DFT results

Task: estimate the RPBE//rev-vdW-DF2 result for the reaction CH3OH* → CH3O* + H* on Mo(110) precovered with 2.3 acac per nm² (1.75 nm² cell, acac: acetylacetonate) (remark: the layer has a lower arrangement that the search missed; the barrier may be too high, as the path starts above the reactants' lowest state).
Answer: activation energy (Ea) relative to the adsorbed reactant state 0.53 eV and Ea,rev (from separately adsorbed products) 1.57 eV

Q: What does RPBE//r2SCAN+rVV10 give for the reaction O(g) → O(surface) on Ir(111) + 11.8 O/nm² (adsorbed on the bare surface) (lateral cell area of 0.76 nm²) (remark: r2SCAN+rVV10 missed its lab check; a rebuilt layer, which a real surface needn't reach)?
A: The coverage-averaged reaction energy, 0 → this coverage is -3.85 eV.

Q: What does HSE06 give for Si on B's site beside an adatom of H in free-standing monolayer h-BN (remark: depends on the cell's size; not checked against measurements)?
A: The complex binding energy for neutral pair from neutral constituents (energy released on pairing) is 4.07 eV.

Q: What does r2SCAN ΔSCF on r2SCAN+rVV10 geometries give for a Ta atom (bonded to 4 N, and to 2 Si of the surface) of intact adsorbed Ta(NtBu)(NEt2)3 on bare TiSi2 (001) substrate (C54 phase) (adsorbed at a surface density of 0.64 × 10¹⁴ per cm²) (remark: its lab check passed, but had no case like this; the thin slab distorts; the surface is metastable, as it has a lower form; partly dissociated, with a bond stretched by over 18%; its calibration, in a metal, may not carry over; at best metastable, as a reacted form is lower; a bond of the surface opens; less sure for a transition metal in a compound)?
A: The binding energy of the Ta 4f7/2 photoemission line (zero at the Fermi level, calibrated using one measured line) is 23.93 eV.

Q: What does r2SCAN give for an O vacancy with added 2 H near the interface of amorphous Al2O3 on β-Ga2O3(-201) (3.3 Å into the β-Ga2O3 from interface 1) (remark: one site in one model; one charge is only metastable; the passivant doesn't stay bonded at the defect; includes a wider rearrangement of the stack; its depth differs with its charge; the same calculation in HSE06 missed its lab check)?
A: The ε(+3/+2) − E_VBM(β-Ga2O3) is -1.07 eV.

Q: What does LAK on r2SCAN geometries give for an O atom (bonded to 1 In and 3 Ga; to 3 Ga without the defect; 3.33 Å from the defect) at an O vacancy (charge +2; the missing O was bonded to 3 Ga; nearest metals Ga at 1.8 Å, Ga at 2.3 Å, Ga at 2.4 Å, Ga at 2.5 Å and In at 3.5 Å) in amorphous In-Ga oxide (In:Ga = 1:5) (remark: such values missed their lab check; a learned potential made the glass)?
A: The nuclear quadrupole coupling constant C_Q of ¹⁷O is 2.26 MHz.

Task: estimate the r2SCAN+rVV10//rev-vdW-DF2 result for the reaction RhCp(CO)2* → RhCp(CO)* + CO* on Rh(211) precovered with 7.9 O per nm² (simulation cell of 1.78 nm² in the surface plane) (remark: the same calculation in rev-vdW-DF2 missed its lab check on clean surfaces' barriers; the barrier may be too high, as the path starts above the reactants' lowest state; the layer rearranges into a higher form than its reference, and a lower one may exist; the slab's lower magnetic state isn't used).
Answer: ETS − E(gas-phase reactant) -2.22 eV and change in apparent activation energy relative to the clean surface, both measured from the gas phase 2.98 eV

Task: estimate the HSE06 on r2SCAN geometries result for cubic BN (F-43m) containing 5.3×10²¹ cm⁻³ substitutional S on N sites (6.25% site fraction) (neutral dopants in a periodic supercell, undoped r2SCAN lattice parameters, without SOC) (remark: not checked against measurements).
Answer: doping-induced valence band edge shift (aligned at the host cores) 0.059 eV, remaining spectral weight at the top of the valence band 95 %, S character at the top of the valence band 8.8 %, conduction-band shift ΔEc relative to the undoped crystal, aligned at the host cores -0.546 eV, conduction-band-edge spectral weight after doping 98 % and CBM weight on S 12 %

Task: estimate the HSE06 on r2SCAN geometries result for an In atom (bonded to 6 O; 3.52 Å from the defect) at an O vacancy holding one H (charge +1; as H on metal; the missing O was bonded to 3 In and 1 Ga; nearest metals In at 2.0 Å, In at 2.1 Å, Ga at 2.4 Å, In at 2.6 Å and In at 3.8 Å) in amorphous oxide of In and Ga in the atomic ratio 1:1 (remark: such values missed their lab check, which had only other elements; a learned potential made the glass).
Answer: ¹¹⁵In quadrupole coupling C_Q (eQV_zz/h) -83 MHz

Task: estimate the ωB97M-V/SMD//B3LYP-D4 result for the aqueous cleavage of the Sn-O bond of Sn(CH3)(OH)2-OSn(OH)2CH3 (a cluster model of a tin-oxo resist) by F⁻ (microsolvated by 3 extra waters, 1 mol/L etchant, metal binds the entering ligand first) (remark: this method missed its lab check; the metal has fewer neighbors than in many solids, so may react far more easily than its film; the metal may hold too few waters; ωB97M-V's barriers on metals are below measured ones; forms with a further bridge, which can be much lower, were left out).
Answer: ΔG‡(25 °C, largest rise from reactants or any earlier minimum) 28.1 kJ/mol and base-10 logarithm of the per-bond Eyring rate in s⁻¹ at 25 °C and an etchant concentration of 1 mol L⁻¹ 7.9

Task: estimate the HSE06 result for V_Ga near the interface of pseudomorphic Al0.5Ga0.5N on GaN(0001) (3.5 Å inside Al0.5Ga0.5N, measured from interface 2 with the N-polar (000-1) face of GaN, bonded to 4 N) (remark: one site in one model; the defect moves or rebonds away from this site).
Answer: M_tot (spin) for charge state +3 0.00 μB and shortest N-N distance across the vacancy in charge state +3 1.26 Å

Task: estimate the transition-state theory on r2SCAN+rVV10 with PBEsol's prefactor result for a single Ru adatom at a close-packed step of V(110) (remark: this method missed its lab check on barriers; the prefactor is assumed, and may be tenfold off).
Answer: interlayer mass-transport rate per path, exchange mechanism, downward, at 25 °C 1.3e+07 s⁻¹, interlayer mass-transport rate per path, exchange mechanism, downward, at 100 °C 1.4e+08 s⁻¹, interlayer mass-transport rate per path, exchange mechanism, downward, at 250 °C 2e+09 s⁻¹ and interlayer mass-transport rate per path, exchange mechanism, downward, at 400 °C 9.1e+09 s⁻¹